Simulation summary

crystal	space group	system	functional	mean frequency-normalised phonon linewidth at room temperature from MLIP-based Boltzmann transport [%]
TlAgTe	Pnma	temperature: 300	Boltzmann equation in PET-MAD, on a structure that the potential relaxed and DFT didn't	23.20
KBa3Ga7Ge16	P-43n	temperature: 300	Boltzmann equation in PET-MAD, on a structure that the potential relaxed and DFT didn't	8.44
LaPtSb	F-43m	temperature: 300	Boltzmann equation in PET-MAD, on a structure that the potential relaxed and DFT didn't	19.79
Cs2HgGeSe4	C2/c	temperature: 300	Boltzmann equation in PET-MAD, on a structure that the potential relaxed and DFT didn't	10.81
Na6MgBr6Cl2	Fm-3m	temperature: 300	Boltzmann equation in PET-MAD, on a structure that the potential relaxed and DFT didn't	8.93
K3NaNi2O4	C2/m	temperature: 300	Boltzmann equation in PET-OMat, on a structure that the potential relaxed and DFT didn't	27.38
Tl3AsSe3	P213	temperature: 300	Boltzmann equation in PET-MAD, on a structure that the potential relaxed and DFT didn't	8.74
Cd4SbPI2	Pc	temperature: 300	Boltzmann equation in PET-MAD, on a structure that the potential relaxed and DFT didn't	18.40
Cs4SnO4	P-43n	temperature: 300	Boltzmann equation in PET-MAD, on a structure that the potential relaxed and DFT didn't	17.40
BaCdTe2	Pnma	temperature: 300	Boltzmann equation in PET-MAD, on a structure that the potential relaxed and DFT didn't	22.23
Ca2CdSb2	Cmc2_1	temperature: 300	Boltzmann equation in PET-MAD, on a structure that the potential relaxed and DFT didn't	10.23
Cs2Cd3SnTe6	C2/c	temperature: 300	Boltzmann equation in PET-MAD, on a structure that the potential relaxed and DFT didn't	14.13